First-principles data

| Crystal | Space group | System | Theory | Result |
|---|---|---|---|---|
| orthorhombic SrCuO2 | - | applied [010]–[001] shear of +3.6% | r²SCAN+D3(BJ) | electronic density of states near the Fermi level (within about 0.2 eV) 0.167 states/eV per atom; ΔE vs. the undeformed cell 4.546 meV/atom; tangential stress 2.880 GPa |
| CdPbPAs | R3m, No. 160 | lattice fixed to that of CdSnPAs | HSE06 | electronic density of states near the Fermi level (within about 0.2 eV) 0.042 states/eV per atom |
| HfIn3N4 | Pm-3m, No. 221 | - | PBEsol | electronic density of states near the Fermi level (within about 0.2 eV) 0.260 states/eV per atom |
| WRu2Ni | P4/mmm, No. 123 | lattice fixed to that of NbRu2Ni | LDA | electronic density of states near the Fermi level (within about 0.2 eV) 0.664 states/eV per atom; average Fermi velocity 4.206 10⁵ m/s; maximum local spin moment 0.000 μ_B |
| MgRu2B2 | P4/mbm, No. 127 | - | AM05 | electronic density of states near the Fermi level (within about 0.2 eV) 0.408 states/eV per atom |
| CaHfPt2Sn | I-4m2 | - | HISS | electronic density of states near the Fermi level (within about 0.2 eV) 0.495 states/eV per atom |
| In3BN4 | P-43m, No. 215 | - | LDA (VWN) | electronic density of states near the Fermi level (within about 0.2 eV) 0.044 states/eV per atom |
| Y4C2SbP | P-6m2, No. 187 | - | HISS | electronic density of states near the Fermi level (within about 0.2 eV) 0.230 states/eV per atom |
| LaIn2NC2 | P-3m1 | - | HSE06 | electronic density of states near the Fermi level (within about 0.2 eV) 0.680 states/eV per atom |
| Ni4N (tetranickel nitride) | Pm-3m, No. 221 | under biaxial strain of -0.8% in the (001) plane | PBEsol | electronic density of states near the Fermi level (within about 0.2 eV) 1.624 states/eV per atom; spin polarization around the Fermi energy -42.71 %; maximum local spin moment 0.644 μ_B; ΔE vs. the undeformed cell 1.771 meV/atom; mean in-plane stress σ_∥ (positive = tensile) -3.778 GPa |
| IrPt3 | Pmmm, No. 47 | - | HSE06 | electronic density of states near the Fermi level (within about 0.2 eV) 0.912 states/eV per atom; average Fermi velocity 4.611 10⁵ m/s |
| ZrNiCuSi2 | I-4m2, No. 119 | - | BLYP | electronic density of states near the Fermi level (within about 0.2 eV) 0.303 states/eV per atom |
| ordered MoGe0.5Si1.5 | C2, No. 5 | - | PBEsol | electronic density of states near the Fermi level (within about 0.2 eV) 0.249 states/eV per atom; isotropic shear modulus μ (Hill approximation) 114.8 GPa; E_Hill 290.6 GPa; intraband plasma frequency ω_p (isotropic average) 1.980 eV; orientationally averaged ρλ figure of merit 43.58 10⁻¹⁶ Ω m²; Poisson's ratio (Voigt–Reuss–Hill average) 0.265 |
| IrO2 (iridium dioxide) | P4_2/mnm, No. 136 | under uniaxial strain of +1.5% in the [001] direction | optB88-vdW | electronic density of states near the Fermi level (within about 0.2 eV) 0.518 states/eV per atom; ΔE vs. the undeformed cell 3.628 meV/atom; uniaxial stress (tension positive) 7.296 GPa |
| ordered Zr0.5Ti1.5N | Amm2, No. 38 | - | mBEEF | electronic density of states near the Fermi level (within about 0.2 eV) 0.474 states/eV per atom |
| B33 NiTi | Cmcm, No. 63 | under biaxial strain of -1% in the (001) plane | r²SCAN+rVV10 | electronic density of states near the Fermi level (within about 0.2 eV) 0.484 states/eV per atom; average Fermi velocity 2.603 10⁵ m/s; ΔE vs. the undeformed cell 1.544 meV/atom; mean in-plane stress σ_∥ (positive = tensile) -2.074 GPa |
| Ge6SiC | P3m1 | -1.5% biaxial strain in the (0001) plane | r2SCAN | electronic density of states near the Fermi level (within about 0.2 eV) 0.066 states/eV per atom; ΔE vs. the undeformed cell 5.751 meV/atom; mean in-plane stress σ_∥ (positive = tensile) -3.188 GPa |
| MoVN | P3m1, No. 156 | lattice fixed to that of TiVN | WC | electronic density of states near the Fermi level (within about 0.2 eV) 0.746 states/eV per atom; average Fermi velocity 4.707 10⁵ m/s |
| ZrV2CuN | P4/mmm, No. 123 | lattice fixed to that of ZrTi2CuN | r2SCAN | electronic density of states near the Fermi level (within about 0.2 eV) 0.711 states/eV per atom |
| IrGe | P6_3/mmc, No. 194 | lattice fixed to that of IrSn | MS1 | electronic density of states near the Fermi level (within about 0.2 eV) 0.547 states/eV per atom; average Fermi velocity 5.688 10⁵ m/s |
| Hg2Al | P6_3mc, No. 186 | - | rMS-RPBEl | electronic density of states near the Fermi level (within about 0.2 eV) 0.365 states/eV per atom |
| AlB2-type yttrium disilicide | - | - | r²SCAN+rVV10 | electronic density of states near the Fermi level (within about 0.2 eV) 0.552 states/eV per atom; average Fermi velocity 7.387 10⁵ m/s |
| InAl4N2As3 | I-4m2 | on the lattice of GaAl4N2As3 | WC | electronic density of states near the Fermi level (within about 0.2 eV) 0.119 states/eV per atom |
| Ti3Au | P4/mmm, No. 123 | under biaxial strain of -1% in the (001) plane | WC | electronic density of states near the Fermi level (within about 0.2 eV) 1.056 states/eV per atom; average Fermi velocity 1.994 10⁵ m/s |